{"formula": "the reaction Ru(dmbd)(CO)3* + O* → Ru(CH3C(CH)C(CH2)CH3)(CO)3* + OH* on Ru(0001) precovered with 7.5 O per nm²", "case": "1.59 nm² cell, dmbd: 2,3-dimethylbutadiene", "xc": "rev-vdW-DF2", "remark": "this method missed its lab check on clean surfaces' barriers; an adsorbed state may be short-lived", "activation barrier from the separately adsorbed reactants [eV]": 1.39}